{"formula": "amorphous InGaZnO4 (a-InGaZnO4)", "case": "O atom (bonded to 1 In, 1 Ga and 1 Zn at 1.89 to 2.02 Å), pristine structure from quench run 7", "xc": "DFT (r2SCAN)", "remark": "such values missed their lab check; a learned potential made the glass", "oxygen-17 quadrupolar coupling C_Q [MHz]": 4.91, "EFG asymmetry parameter η": 0.59}